Compound, Case, Functional, Remark, Result
β-Si3N4(0001) with 6.0 NH2 and 6.0 NH per nm², "reaction N-H* + SiH3(NEt2) → N-SiH3* + HNEt2 (first ligand exchange), 1.50 nm² cell", r²SCAN+rVV10, -, slab HOMO energy vs. vacuum before reaction -4.24 eV; E_LUMO of the slab vs. vacuum (before the step) -0.54 eV; outward dipole moment of the cell at the transition state relative to the unreacted surface -0.09 e Å
"Ge(100)-(2×1), with one H on each dimer atom", "etch step (*Ge)2(*GeH)Ge• + C2F6(g) → (*Ge)2(*GeH)GeF + CF3(CF2)(g) (the dangling bond taking F from C2F6), 1.28 nm² cell", r²SCAN+rVV10, "its k-points omit Γ, so the gap may be too wide", "slab HOMO energy vs. vacuum before the reaction step -4.93 eV; energy of the lowest unoccupied state of the initial slab, referenced to vacuum -4.18 eV; top of the slab's occupied states relative to vacuum at the end of the step, with any evolved gas removed -5.22 eV"
hydroxylated α-Al2O3(0001) with 15.3 bridging OH per nm², "reaction O-H* + SnMe4 → O-SnMe3* + CH4 (first ligand exchange), cell area 1.37 nm²", r²SCAN+rVV10, -, slab HOMO energy vs. vacuum before reaction -5.57 eV; E_LUMO of the slab vs. vacuum (before the step) -0.60 eV; outward dipole moment of the cell at the transition state relative to the unreacted surface -0.22 e Å
α-cristobalite SiO2(101) with 4.9 single silanols per nm², "reaction O-SiH2(NEt2)* + NH3 → O-SiH(NH2)(NEt2)* + H2 (co-reactant's ligand exchange; following O-H* + SiH2(NEt2)2 → O-SiH2(NEt2)* + HNEt2; the grafted Si is bonded to one O of the surface), 1.63 nm² cell", r²SCAN+rVV10, -, "top of the slab's occupied states referenced to vacuum after the step once any gaseous product has left -5.28 eV; post-reaction slab LUMO (vs. vacuum, any volatile product removed) -1.07 eV; post-step minus pre-step surface dipole moment per cell (outward positive, any released gas excluded) -0.03 e Å"
F-covered Si(110) with one adatom bound to each topmost Si, "etch step (*Si)(*SiF)2SiF + H(g) → Si-H-Si, with the radical bridging the two atoms whose bond has parted (H• breaking the Si-Si chain bond), cell area 1.25 nm²", r²SCAN+rVV10, "its k-points omit Γ, so the gap may be too wide", "slab HOMO energy vs. vacuum before the reaction step -7.02 eV; energy of the lowest unoccupied state of the initial slab, referenced to vacuum -5.02 eV; top of the slab's occupied states relative to vacuum at the end of the step, with any evolved gas removed -5.21 eV; E_LUMO of the reacted slab (E_vac = 0, any gas product removed) -4.98 eV"
unpassivated GaSb(110) surface, "etch step *SbH2 + *SbH → *Sb + SbH3(g) (SbH3 forming from SbH2 and a neighbouring SbH; once the site has reacted with 3 HCl), cell area 1.58 nm²", r²SCAN+rVV10, "its k-points omit Γ, so the gap may be too wide; the initial surface may have a lower form", "slab HOMO energy vs. vacuum before the reaction step -5.62 eV; energy of the lowest unoccupied state of the initial slab, referenced to vacuum -4.30 eV"
beta-Ga2O3(010) bearing 5.8 terminal OH/nm² and 5.8 bridging OH/nm², "etch step *Ga + *OH + HCl(g) + H2O(g) → *Ga-Cl + H2O(g) + H2O(g) (HCl turning OH into H2O, with H2O as the proton's relay), cell area 1.37 nm²", r²SCAN+rVV10, -, "slab HOMO energy vs. vacuum before the reaction step -6.92 eV; energy of the lowest unoccupied state of the initial slab, referenced to vacuum -3.52 eV; top of the slab's occupied states relative to vacuum at the end of the step, with any evolved gas removed -7.06 eV; E_LUMO of the reacted slab (E_vac = 0, any gas product removed) -3.91 eV"
clean InP(110), "reaction H2O(g) → OH* + H* (dissociative adsorption; OH goes to the In atom and H to the P atom) at two top atoms that face each other across a trough (bare In and bare P), 1.47 nm² cell", r²SCAN+rVV10, "its k-points omit Γ, so the gap may be too wide", slab HOMO energy vs. vacuum before reaction -5.61 eV; E_LUMO of the slab vs. vacuum (before the step) -3.66 eV
bare m-ZrO2(001), "etch step *Zr + *OH + HBr(g) → *Zr-Br + H2O(g) (HBr turning OH into H2O; once the site has reacted with 1 HBr), cell area 1.07 nm²", r²SCAN+rVV10, "the surface is metastable, as it has a lower form", "slab HOMO energy vs. vacuum before the reaction step -7.57 eV; energy of the lowest unoccupied state of the initial slab, referenced to vacuum -3.65 eV"
"anatase TiO2(101), bare", "reaction SiH3(NiPr2) → SiH3* + NiPr2* (dissociative adsorption), cell area 1.16 nm²", r²SCAN+rVV10, -, slab HOMO energy vs. vacuum before reaction -7.86 eV; E_LUMO of the slab vs. vacuum (before the step) -4.97 eV; outward dipole moment of the cell at the transition state relative to the unreacted surface 0.17 e Å
rutile-structured SnO2 (110) surface without adsorbates, "etch step NF3(g) → 2 F (each on 1 Sn) + NF (on 1 O) (NF3 breaking its N-F bond), cell area 1.29 nm²", r²SCAN+rVV10, sensitive to the slab's thickness, "slab HOMO energy vs. vacuum before the reaction step -7.83 eV; energy of the lowest unoccupied state of the initial slab, referenced to vacuum -6.43 eV; outward dipole moment of the cell at the TS relative to the unreacted surface 0.37 e Å"